Computed values

Ca2MgWO6 (R3, rhombohedral) was studied in DFT-PBEsol, where its enthalpy of formation equals -2.8 eV/atom.
K2Pb2Se3 (R3, rhombohedral) was studied in DFT-r2SCAN, where its volume per atom equals 33 Å3/atom.
Within r2SCAN+rVV10, beta-ZrSb2 is found to have an enthalpy of formation of -0.7 eV/atom.
Within r2SCAN+rVV10, NaCaIn2Se4 (I-4m2, tetragonal) is found to have a volume per atom of 24 Å3/atom.
LiBeF3 (Ama2, orthorhombic) was studied in r2SCAN+rVV10, where its theoretical density equals 1.85 g/cm3, its E_hull (compound itself excluded from the hull) equals 51 meV per atom and its E_coh equals 5.00 eV/atom.
Within r2SCAN+rVV10, Cs2Mg4In2P3 (I4/mmm, tetragonal) is found to have a volume per atom of 29 Å3/atom.
BaPtSe2 (P4/mbm) (temperature: 300) was studied in DFT-r2SCAN, where its largest eigenvalue of κ_lat (r2SCAN, phonon BTE, T = 300 K) equals 6.31 W/(m·K), its smallest principal value of the lattice thermal conductivity tensor at 300 K calculated with the r²SCAN functional equals 1.79 W/(m·K), its κ_L,max/κ_L,min (r2SCAN, 300 K) equals 3.5, its average lattice thermal conductivity κ_L at 300 K without isotope scattering (Boltzmann transport equation, r2SCAN) equals 3.34 W/(m·K), its mean phonon Γ/ω (r2SCAN, 300 K) equals 1.8 % and its Wigner coherence term as a fraction of the total lattice thermal conductivity at 300 K (r2SCAN, Boltzmann transport) equals 2 %.
Within r2SCAN+rVV10, Na2AgAsCl6 (R3) is found to have an enthalpy of formation of -1.3 eV/atom.
Within DFT-r2SCAN, ScTiTaO6 (Pc) is found to have an electronic dielectric constant of 5.14, a min. optical phonon freq. (Γ point) of 73 1/cm, a highest Γ-point phonon frequency including LO–TO splitting of 856 1/cm and a mean wavenumber of the polar vibrational modes of 243 1/cm.
ilmenite AgSbO3 (R-3) was studied in DFT-r2SCAN, where its ε(0) equals 10.
ordered Ca2NI0.5Br0.5 (R-3m, rhombohedral) was studied in DFT-r2SCAN, where its high-frequency dielectric constant ε_∞ (r2SCAN) equals 4.85.
YTe (P-6m2) was studied in DFT-PBEsol, where its largest site-resolved magnetic moment equals 0.26 μ_B, its magnetic polarization J equals 0.14 T, its absolute DOS spin polarization at E_F equals 15 % and its energy change from FM to the most stable non-FM ordering equals 7 meV per magnetic atom.